With r2SCAN and r2SCAN+rVV10, we obtain for GaPSe₂S₂ (P1, No. 1) a highest longitudinal-optic (LO) polar mode frequency of 547 cm⁻¹.
With r2SCAN+rVV10, we obtain for indium monosulfide (C2/m, No. 12) (at a temperature of 300 K) an ω at 50% κph accumulation of 44 cm⁻¹ and an ω at 90% κph accumulation of 105 cm⁻¹.
With r²SCAN, we obtain for ordered In₀.₅Ga₀.₅O (R3̄m, No. 166) (at a temperature of 600 K) (remark: metallic, and in good metals electrons carry most of the heat; the lattice part leaves out scattering by electrons, so may be too high) a κL ∥ a (within one 100 nm grain) of 7.3 W/(m K), a lattice thermal conductivity along the b axis within a single 100 nm grain of 7.3 W/(m K) and a grain-interior phonon thermal conductivity parallel to c at 100 nm grain size of 3.4 W/(m K).
Calculations on magnesium boron nitride (P4/mmm, No. 123) with r2SCAN+SOC (remark: The undoped crystal's own electrons and holes change the coefficient by 10 μV/K or more up to 10¹⁸ per cm³ at 600 K and up to 10¹⁹ at 900 K, and the second set's often at heavier doping and lower temperature too. Those values, of which some even have their sign reversed, hang on the gap, and on giving electrons and holes the same relaxation time. r2SCAN usually makes a gap too narrow. HSE06 gives these bands a gap of 1.26 eV) yield a σa/τ (undoped, 600 K) of 0.027 ×10¹⁸ per Ω m s, a σa/τ (undoped, 900 K) of 0.38 ×10¹⁸ per Ω m s, a ratio of c-axis electrical conductivity to relaxation time at 600 K without doping of 0.0089 ×10¹⁸ per Ω m s and a ratio of c-axis electrical conductivity to relaxation time at 900 K without doping of 0.12 ×10¹⁸ per Ω m s.